compound & symmetry & method & remark & E_form [eV/atom] \\
\hline
cubic KZnF3 & - & PET-MAD-S 1.6 (machine-learned potential) & - & -2.86 \\
monoclinic intermetallic LaY2Co4In2 & C2/m & DFT (r2SCAN) & - & -0.21 \\
Fe2Co5Ni3 & C2/m & MACE-MPA-0 (machine-learned potential) & - & 0.00 \\
orthorhombic LaPdSi2 (lanthanum palladium silicide) & Cmcm & vdW-DF & doubtful: it includes the strain energy of another functional's geometry & -0.71 \\
SrGeH6 & R-3m & SCAN & doubtful: it includes the strain energy of another functional's geometry & -0.08 \\
tetragonal Zr5MoSi4 (zirconium molybdenum silicide) & P4/m & PET-OMAD-S (machine-learned potential) & - & -0.90 \\
tetragonal Fe6Ga2N (iron gallium nitride) & P4/mmm & DFT-LDA & doubtful: it includes the strain energy of another functional's geometry & -0.28 \\
PtCo4Ni3 & P3m1 & vdW-DF & doubtful: it includes the strain energy of another functional's geometry & 0.07 \\
orthorhombic HgGeSe & Pmn2_1 & DFT (PBEsol) & - & -0.11 \\
orthorhombic AuGaSe2 (gold gallium selenide) & Ibam & DFT-LDA & doubtful: it includes the strain energy of another functional's geometry & -0.18 \\
orthorhombic intermetallic URh2Ga2 & Fmmm & DFT (r2SCAN) & - & -0.68 \\
AlSiGe2C3N & Pm & PET-MAD-S 1.6+D3(BJ) (machine-learned potential) & - & -0.23 \\
orthorhombic AgCu2GaS4 (silver copper gallium sulfide) & Pmn2_1 & PET-MAD-S 1.6 (machine-learned potential) & - & -0.43 \\
trigonal In3As2Sb & P-3m1 & DFT (PBEsol) & - & -0.04 \\
monoclinic Cs2SnF2Br4 & C2/m & SCAN+rVV10 & doubtful: it includes the strain energy of another functional's geometry & -2.03 \\
Zr3PdSi3 & C2/m & DFT (PBEsol) & - & -1.02 \\